CdSb2PbO6 (R3) / r2SCAN / mass density: 6.591 g/cm³ / mean nearest-neighbour (NN) spacing: 2.035 Å / unit-cell parameter a: 6.056 Å / lattice parameter c: 15.69 Å / average Sb-site bond length (6 nearest neighbors): 2.512 Å
NbW3 (Immm) / PBEsol / bulk modulus B_0: 286 GPa
CdSnF6 (P312) / r²SCAN+D3(BJ) / heat of formation: -2.65 eV per atom
Ta3AsP2 (P-6m2) / PBEsol / minimum optical phonon frequency ω_min at the Γ point (imaginary modes negative): 127.3 cm^-1